Simulation summary

Within HSEsol, Heusler Pd2HfAl in Fm-3m is found to have a volume of 15.9 Å³/atom.
Si-I was studied in B3LYP, where its highest vibrational frequency at Γ including longitudinal-transverse optical splitting equals 518 cm-1. Measurements on Si (Fd-3m) find a zone-centre LO phonon of 520 cm⁻¹ (single crystal, wafer substrate, Raman).